First-principles data

Task: estimate the r2SCAN+rVV10 result for BaSnN2 (barium tin nitride) in Cmce.
Answer: formation energy from the elements -0.5 eV/atom

Task: estimate the DFT-r2SCAN result for BiCuS2 (bismuth copper sulfide) in P3m1.
Answer: net magnetic moment μ 0.0 μB/atom